ZrCoGe (P4/nmm) / LDA (remark: doubtful: it includes the strain energy of another functional's geometry) / heat of formation: -0.8 eV atom⁻¹
TaSnPt2Se8 (Pm) / r2SCAN+D3(BJ) / heat of formation: -0.5 eV atom⁻¹
Mg2Zn3S3O2 (P1) / GGA-PBEsol / heat of formation: -1.4 eV atom⁻¹
KGeVCl6 (No. 149) / LDA (remark: doubtful: it includes the strain energy of another functional's geometry) / heat of formation: -1.4 eV atom⁻¹
ZrTiPd2Si4 (No. 6) / GGA-PBEsol / heat of formation: -0.6 eV atom⁻¹
Sc4Hf4Co3IrCu4 (No. 215) / PET-OMat-S (machine-learned potential) / heat of formation: -0.4 eV atom⁻¹
BaAg2InSn (No. 44) / r²SCAN / heat of formation: -0.4 eV atom⁻¹
ZnPb3S4 (No. 221) / r²SCAN / heat of formation: -0.5 eV atom⁻¹
YScAgCu (No. 99) / vdW-DF-cx (remark: doubtful: it includes the strain energy of another functional's geometry) / heat of formation: -0.3 eV atom⁻¹
AuCu2Zn (No. 139) / r2SCAN+SOC / heat of formation: -0.1 eV atom⁻¹
Au6In2Sn (No. 12) / r2SCAN+rVV10 (remark: doubtful: it includes the strain energy of another functional's geometry) / heat of formation: -0.1 eV atom⁻¹
GeSi2O6 (No. 15) / MACE-MPA-0 (machine-learned potential) / heat of formation: -2.6 eV atom⁻¹